Simulation summary

H-covered Si(110) surface, apart from the reacting sites, reaction SiH3CH3(g) → SiH2CH3* + H* (dissociative adsorption) at two top atoms that surface each other across a trough (bare Si and bare Si), lateral cell area of 1.25 nm² by transition-state theory on HSE06-D3(BJ)//r2SCAN+rVV10 (remark: r2SCAN+rVV10 missed its lab check on barriers) -> log rate (base 10, s⁻¹ per free site) with the gas at 1 Torr as the initial state, at 400 °C 3.7, log rate (base 10, s⁻¹ per free site) with the gas at 1 Torr as the initial state, at 600 °C 3.3, log rate (base 10, s⁻¹ per free site) with the gas at 1 Torr as the initial state, at 800 °C 3.1, log rate (base 10, s⁻¹ per free site) with the gas at 1 Torr as the initial state, at 1000 °C 3.0, log10(k/s⁻¹) from the adsorbed state at 400 °C 12.0, log10(k/s⁻¹) from the adsorbed state at 600 °C 12.1